Formula	Case	Method	Remark	Result
amorphous Ga-Zn-O with Ga:Zn = 2:1	O atom (neighbours Ga at 1.83 Å (which has 4 O), Ga at 1.84 Å (4 O), Zn at 2.02 Å (4 O)), non-defective cell, melt-quench realization 7, spectrum broadened by 1 eV, photon energies calibrated using the experimental ZnO peak	r2SCAN with half a core hole	not checked against measurements; a learned potential made the glass	cross-section at the top of the only O K-edge NEXAFS peak 1.35 Mb
amorphous In-Zn-O with In:Zn = 1:2	O atom (neighbours Zn at 2.02 Å (which has 5 O), Zn at 2.06 Å (4 O), In at 2.38 Å (6 O), In at 2.41 Å (6 O), In at 2.42 Å (6 O)), non-defective cell, melt-quench realization 4, spectrum broadened by 1 eV, photon energies calibrated using the experimental ZnO peak	r2SCAN with half a core hole	not checked against measurements; a learned potential made the glass	O K-edge XANES peak height (absolute cross section, peak 1 of 3) 1.31 Mb; σ_peak (O K-edge, 2nd of 3 peaks) 1.03 Mb; O K-edge absorption cross section at the 3rd of 3 peaks 0.40 Mb
underdense amorphous InGaZnO4 of density 5.24 g/cm³	O atom (neighbours Zn at 1.92 Å (which has 4 O), Zn at 2.00 Å (4 O), In at 2.21 Å (5 O), In at 2.23 Å (6 O)), non-defective cell, melt-quench realization 5, spectrum broadened by 1 eV, photon energies calibrated using the experimental ZnO peak	r2SCAN with half a core hole	not checked against measurements; a learned potential made the glass	O K-edge XANES peak height (absolute cross section, peak 1 of 2) 1.07 Mb; σ_peak (O K-edge, 2nd of 2 peaks) 0.94 Mb
amorphous InGaZnO_x (In/Ga/Zn molar ratio 2/2/1)	O atom (neighbours Zn at 1.93 Å (which has 5 O), In at 2.13 Å (5 O), In at 2.23 Å (6 O), In at 2.61 Å (6 O)), non-defective cell, melt-quench realization 8, spectrum broadened by 1 eV, photon energies calibrated using the experimental ZnO peak	r2SCAN with half a core hole	not checked against measurements; a learned potential made the glass	O K-edge XANES peak height (absolute cross section, peak 1 of 6) 0.89 Mb; σ_peak (O K-edge, 2nd of 6 peaks) 0.81 Mb; O K-edge absorption cross section at the 3rd of 6 peaks 0.82 Mb; O K-edge XAS peak cross-section (peak 4 of 6) 0.83 Mb; O K-edge XAS peak cross-section (peak 5 of 6) 0.61 Mb; O K-edge XAS peak cross-section (peak 6 of 6) 0.46 Mb
amorphous InGaZnO_x (In/Ga/Zn molar ratio 2/3/1)	O atom (neighbours Zn at 2.06 Å (which has 5 O), In at 2.14 Å (5 O), In at 2.17 Å (6 O), In at 2.30 Å (6 O)), non-defective cell, melt-quench realization 8, spectrum broadened by 1 eV, photon energies calibrated using the experimental ZnO peak	r2SCAN with half a core hole	not checked against measurements; a learned potential made the glass	O K-edge XANES peak height (absolute cross section, peak 1 of 4) 1.18 Mb; σ_peak (O K-edge, 2nd of 4 peaks) 1.21 Mb; O K-edge absorption cross section at the 3rd of 4 peaks 0.86 Mb; O K-edge XAS peak cross-section (peak 4 of 4) 0.46 Mb
amorphous Ga-Zn-O with Ga:Zn = 5:1	O atom (neighbours Ga at 1.85 Å (which has 4 O), Ga at 1.92 Å (4 O), Ga at 1.97 Å (4 O); 1.42 Å from the defect) at an O vacancy (charge +2; the missing O was bonded to 3 Ga; nearest metals Ga at 2.0 Å, Ga at 2.2 Å, Ga at 2.2 Å, Ga at 3.1 Å and Ga at 3.6 Å), 1 eV broadening applied, energy calibrant: measured ZnO peak	r2SCAN with a full core hole	not checked against measurements; a learned potential made the glass	O K-edge XANES peak height (absolute cross section, peak 1 of 3) 1.22 Mb; σ_peak (O K-edge, 2nd of 3 peaks) 0.67 Mb; O K-edge absorption cross section at the 3rd of 3 peaks 0.55 Mb
amorphous Ga-Zn-O with Ga:Zn = 1:5	O atom (neighbours Zn at 1.89 Å (which has 4 O), Zn at 1.91 Å (4 O), Zn at 1.92 Å (4 O)), non-defective cell, melt-quench realization 6, spectrum broadened by 1 eV, photon energies calibrated using the experimental ZnO peak	r2SCAN with a full core hole	not checked against measurements; a learned potential made the glass	O K-edge XANES peak height (absolute cross section, peak 1 of 2) 0.97 Mb; σ_peak (O K-edge, 2nd of 2 peaks) 0.53 Mb
amorphous In-Ga-O with In:Ga = 1:2	O atom (neighbours Ga at 1.85 Å (which has 4 O), Ga at 1.89 Å (4 O), In at 2.45 Å (5 O)), non-defective cell, melt-quench realization 8, spectrum broadened by 1 eV, photon energies calibrated using the experimental ZnO peak	LAK with a full core hole on r2SCAN geometries	not checked against measurements; a learned potential made the glass	O K-edge XANES peak height (absolute cross section, peak 1 of 3) 1.21 Mb; σ_peak (O K-edge, 2nd of 3 peaks) 0.97 Mb; O K-edge absorption cross section at the 3rd of 3 peaks 0.40 Mb
amorphous In-Ga-Zn oxide (In:Ga:Zn = 2:1:2)	O atom (neighbours Ga at 1.90 Å (which has 4 O), Zn at 1.96 Å (4 O), Zn at 2.02 Å (4 O), In at 2.42 Å (5 O)), defect-free, quenched sample 7, 1 eV broadening, energy scale calibrated to ZnO's measured peak	r2SCAN with a full core hole	not checked against measurements; a learned potential made the glass	O K-edge XANES peak height (absolute cross section, peak 1 of 3) 1.00 Mb; σ_peak (O K-edge, 2nd of 3 peaks) 1.02 Mb; O K-edge absorption cross section at the 3rd of 3 peaks 0.38 Mb
amorphous Ga-Zn oxide (Ga:Zn = 1:2)	O atom (of a hydroxyl; neighbours Ga at 1.90 Å (which has 4 O), Zn at 2.04 Å (4 O), Zn at 2.26 Å (5 O); H at 1.011 Å; 1.01 Å from the defect) at interstitial H (charge +1; as a hydroxyl; nearest metals Zn at 2.3 Å, Zn at 2.5 Å, Ga at 2.6 Å, Zn at 2.8 Å and Zn at 2.9 Å), 1 eV broadening, energy scale calibrated to ZnO's measured peak	LAK with a full core hole on r2SCAN geometries	not checked against measurements; a learned potential made the glass	O K-edge XANES peak height (absolute cross section, peak 1 of 2) 0.84 Mb; σ_peak (O K-edge, 2nd of 2 peaks) 1.05 Mb
amorphous In-Ga oxide (In:Ga = 1:1)	O atom (neighbours Ga at 1.91 Å (which has 5 O), In at 2.08 Å (5 O), In at 2.13 Å (5 O)), defect-free, quenched sample 5, 1 eV broadening, energy scale calibrated to ZnO's measured peak	r2SCAN with a full core hole	not checked against measurements; a learned potential made the glass	O K-edge XANES peak height (absolute cross section, peak 1 of 3) 0.78 Mb; σ_peak (O K-edge, 2nd of 3 peaks) 0.88 Mb; O K-edge absorption cross section at the 3rd of 3 peaks 0.70 Mb
amorphous In-Ga-Zn oxide (In:Ga:Zn = 1:4:1)	O atom (neighbours Ga at 1.91 Å (which has 5 O), In at 2.06 Å (5 O), In at 2.15 Å (5 O); 3.54 Å from the defect) at an O vacancy (charge 0; the missing O was bonded to 1 In, 2 Ga and 1 Zn; nearest metals Ga at 1.5 Å, Zn at 1.8 Å, In at 2.3 Å, Ga at 2.8 Å and Zn at 3.1 Å), 1 eV broadening, energy scale calibrated to ZnO's measured peak	r2SCAN with half a core hole	not checked against measurements; a learned potential made the glass	O K-edge XANES peak height (absolute cross section, peak 1 of 3) 0.74 Mb; σ_peak (O K-edge, 2nd of 3 peaks) 0.76 Mb; O K-edge absorption cross section at the 3rd of 3 peaks 0.92 Mb
amorphous InGaZnO_x (In/Ga/Zn molar ratio 4/1/1)	O atom (neighbours In at 2.09 Å (which has 4 O), In at 2.17 Å (6 O), In at 2.19 Å (5 O), In at 2.27 Å (6 O)), non-defective cell, melt-quench realization 7, spectrum broadened by 1 eV, photon energies calibrated using the experimental ZnO peak	LAK with a full core hole on r2SCAN geometries	not checked against measurements; a learned potential made the glass	O K-edge XANES peak height (absolute cross section, peak 1 of 3) 0.97 Mb; σ_peak (O K-edge, 2nd of 3 peaks) 0.72 Mb; O K-edge absorption cross section at the 3rd of 3 peaks 0.70 Mb
amorphous In-Ga oxide (In:Ga = 2:1)	O atom (of a hydroxyl; neighbours In at 2.17 Å (which has 6 O), In at 2.19 Å (6 O), In at 2.24 Å (6 O); H at 1.013 Å; 1.01 Å from the defect) at interstitial H (charge +1; as a hydroxyl; nearest metals In at 2.4 Å, In at 2.6 Å, In at 2.7 Å, In at 2.7 Å and Ga at 2.9 Å), 1 eV broadening, energy scale calibrated to ZnO's measured peak	LAK with a full core hole on r2SCAN geometries	not checked against measurements; a learned potential made the glass	O K-edge XANES peak height (absolute cross section, peak 1 of 4) 0.67 Mb; σ_peak (O K-edge, 2nd of 4 peaks) 1.18 Mb; O K-edge absorption cross section at the 3rd of 4 peaks 1.15 Mb; O K-edge XAS peak cross-section (peak 4 of 4) 0.29 Mb
amorphous In-Ga-O with In:Ga = 3:1	O atom (neighbours Ga at 1.89 Å (which has 4 O), Ga at 1.97 Å (4 O), In at 2.23 Å (6 O), In at 2.43 Å (5 O); 3.97 Å from the defect) at an O vacancy (charge +2; the missing O was bonded to 2 In and 2 Ga; nearest metals Ga at 2.0 Å, Ga at 2.1 Å, In at 2.6 Å, In at 2.7 Å and In at 3.6 Å), 1 eV broadening applied, energy calibrant: measured ZnO peak	r2SCAN with a full core hole	not checked against measurements; a learned potential made the glass	O K-edge XANES peak height (absolute cross section, peak 1 of 2) 1.37 Mb; σ_peak (O K-edge, 2nd of 2 peaks) 0.67 Mb
amorphous InGaZnO_x (In/Ga/Zn molar ratio 2/1/3)	O atom (neighbours Zn at 1.93 Å (which has 4 O), Zn at 1.93 Å (4 O), Zn at 1.93 Å (4 O)), non-defective cell, melt-quench realization 2, spectrum broadened by 1 eV, photon energies calibrated using the experimental ZnO peak	r2SCAN with a full core hole	not checked against measurements; a learned potential made the glass	O K-edge XANES peak height (absolute cross section, peak 1 of 2) 1.16 Mb; σ_peak (O K-edge, 2nd of 2 peaks) 0.40 Mb